* intergranular diffusion of Ge along the Σ5 (310)[001] symmetrical tilt boundary in fcc Cu: DFT-PBEsol (remark: the same calculation in r2SCAN missed its lab check) segregation energy relative to the most stable site in bulk Cu (negative = favourable) -0.38 eV